Calculations on O₃ScSr₂ (I4mm) with the RPA on formation and cohesion (on r2SCAN's orbitals) yield an E_coh (RPA) of 5.44 eV per atom and a ΔEf^RPA of -3.05 eV per atom. Calculations on Mn4AgAl3 (P4/mmm) with PBEsol yield an incompressibility of 174 GPa. Calculations on Mo₂N₃Ni (P6₃/mmc) with r2SCAN yield a modulus of rigidity of 135 GPa and a Young's modulus E of 351 GPa. Calculations on GaO₅Sc₂Ti (P2₁/m) with r2SCAN+U yield a highest magnetic moment on any atom of 0.60 Bohr magnetons, a μ_0M_s of 0.00 T and a min(E_non-FM) − EFM of -106 meV per magnetic atom. Calculations on CuO₅TaTi (P2₁) with r2SCAN yield a mean atomic volume of 13.9 Å³ per atom. With r2SCAN+U, we obtain for Ni₂O₆SiTi (Pm) (remark: the magnetic order is undecided) a magnetization M of 0.10 Bohr magnetons per atom. With r2SCAN+rVV10, we obtain for the (211) surface plane of BaHgSnTe₄ (P4/nbm) a surface energy σ of 0.39 J/m2. With r2SCAN+U+rVV10, we obtain for NiO₇W₂ (P1) a calculated Eg (direct) of 0.74 eV.